Calculated properties

## diamond cubic Sn, (311) surface plane, H-terminated 11.8 Å slab
PW91 results
surface energy referenced to the bulk and molecular H₂: 0.463 J/m²

## Ge3Si (P63mc), (10-10) surface, 13.7 Å film, hydrogen-capped
DFT-PBEsol results
surface energy referenced to the bulk and molecular H₂: 0.294 J/m²

## SnGe3 (Pmn21), (100) surface, 8.4 Å film, hydrogen-capped
DFT-PBE results
surface energy referenced to the bulk and molecular H₂: 0.360 J/m²

## 2H-Ge, (0001) surface plane, H-terminated 13.4 Å slab
DFT-PBEsol results
surface energy referenced to the bulk and molecular H₂: 0.303 J/m²

## 3C-SiC, (110) surface plane, H-terminated 9.2 Å slab
PET-MAD-S 1.6+D3(BJ) (machine-learned potential) results
surface energy referenced to the bulk and molecular H₂: 0.281 J/m²

## SnGe (R3̄m, #166), (0001) surface plane, H-terminated 7.1 Å slab
DFT-r2SCAN results
remark: doubtful: it includes the strain energy of another functional's geometry
surface energy referenced to the bulk and molecular H₂: 0.440 J/m²

## GeSi₇ (Cmm2, #35), (010) surface plane, H-terminated 19.0 Å slab
DFT (LDA) results
remark: doubtful: it includes the strain energy of another functional's geometry
surface energy referenced to the bulk and molecular H₂: 0.259 J/m²

## zinc-blende SiGe, (110) surface plane, H-terminated 7.9 Å slab
DFT-PBEsol results
surface energy referenced to the bulk and molecular H₂: 0.243 J/m²

## SiSn (F-43m), (110) surface, 8.5 Å film, hydrogen-capped
LAK results
remark: doubtful: it includes the strain energy of another functional's geometry
surface energy referenced to the bulk and molecular H₂: 0.219 J/m²

## Ge₂Si (Imma, #74), (100) surface plane, H-terminated 7.9 Å slab
PET-OMAD-S (machine-learned potential) results
surface energy referenced to the bulk and molecular H₂: 0.255 J/m²

## Sn₂SiGe₃ (P3m1, #156), (112̄0) surface plane, H-terminated 4.2 Å slab
DFT-PBEsol results
surface energy referenced to the bulk and molecular H₂: 0.329 J/m²

## SnSi2Ge3 (P3m1), (11-20) surface, 6.2 Å film, hydrogen-capped
DFT-PBE results
surface energy referenced to the bulk and molecular H₂: 0.210 J/m²